Computed values

* amorphous SiO2 with 4.1 OH per 100 Å² of surface, reaction [C2H3O2]* + Hf(NEtMe)4 → NEtMe* + [C2H3O2]Hf(NEtMe)3 (Hf(NEtMe)4 = tetrakis(ethylmethylamido)hafnium) at a full inhibitor layer of acetic acid (bound by AcOH + OH* → C2H3O2* + H2O; 3.4 per nm²), less one molecule per cell,, cell footprint 1.45 nm²: optB88-vdW//r2SCAN+rVV10 (remark: not checked against measurements; from a constrained structure, not a true saddle; one patch of a glass that a learned potential made; the slab has a lower form) ETS − E(separated reactants) -0.66 eV, activation barrier relative to the adsorbed state 0.56 eV
* AlCl adlayer on the Ni(111) surface, 0.85 nm² of surface per periodic cell: optB88-vdW//rev-vdW-DF2 (remark: not checked against measurements; a forced packing, past saturation) mean adsorption energy (per adsorbate, negative for favorable adsorption) at a surface density of 11.8 nm⁻² -2.22 eV